formula, space group, system, expt., method, remark, result
copper(II) oxide(101) surface, "P42/mmc, No. 131", 10.2 Å thick film, "CuO (tenorite, C2/c): work function 5.3 eV", r²SCAN, -, vacuum work function 5.52 eV
lanthanum copper oxyselenide(100) surface, "P4/nmm, No. 129", 8.0 Å thick film, -, revTPSS, doubtful: it includes the strain energy of another functional's geometry, E_surf 0.75 J/m^2
NaCl-type aluminium arsenide(001) surface, -, 13.1 Å thick film, -, GGA-PBEsol, -, vacuum work function 4.76 eV
hexagonal trisodium bismuthide, "P63/mmc, No. 194", -, formation enthalpy -190.5 kJ/mol, PET-MAD-S 1.6 (machine-learned potential), -, E_f -0.41 eV atom⁻¹
Si6CSn2Ge3, Cm, -, -, GGA-PBE, -, mean nearest-neighbor distance d_NN(Sn) 2.588 angstrom; mean nearest-neighbor distance d_NN(Ge) 2.336 angstrom
chalcopyrite copper gallium disulfide, "I-42d, No. 122", -, -, r²SCAN, -, E_f -0.72 eV atom⁻¹
Cd2Zn2PbGeO8, "Pmm2, No. 25", -, -, MACE-MPA-0+D3(BJ) (machine-learned potential), doubtful: the cell and its end members may not have kept one structure, energy relative to the composition-weighted average of CdZnPbO4 and CdZnGeO4 in their Pmma forms 18.49 meV atom⁻¹
TiVSi4, "P2/c, No. 13", "neutral Si vacancy (next to 5 Si, 2 Ti and 3 V), 24-atom supercell", -, GGA-PBEsol, -, density of electronic states g(E) within roughly 0.4 eV on either side of the Fermi level 0.435 states/eV per atom